DFT results

rev-vdW-DF2 predicts that SiIN(C(CH3)(NCH3))(CH3) adsorbed on Sc/Si-terminated ScSi(010) (axes c < a < b) (remark: the program warned about an electronic state; some starts fell apart, so it may be short-lived) has a d_C–C of the adsorbed species of 1.53 angstrom, a N–Si bond length in the adsorbate of 1.79 angstrom and a Si–I bond length in the adsorbate of 2.87 angstrom.
rev-vdW-DF2 predicts that Rh(Me-amd)(CO)2 adsorbed on Al/Rh-terminated RhAl(110) (Me-amd: N,N'-dimethylacetamidinate) has a d_C–C of the adsorbed species of 1.50 angstrom, a Rh–N bond length in the adsorbate of 2.20 angstrom, a largest Rh-C bond length inside the adsorbate of 2.10 angstrom and a largest C-O bond length inside the adsorbate of 1.18 angstrom.
rev-vdW-DF2 gives Al(Me-amd)(CH3) surface species on Al/Co-terminated CoAl(110) (Me-amd: N,N'-dimethylacetamidinate) a d_C–C of the adsorbed species of 1.49 angstrom.
rev-vdW-DF2 gives CH3CH2CH3* on Co(0001) a d_C–C of the adsorbed species of 1.52 angstrom.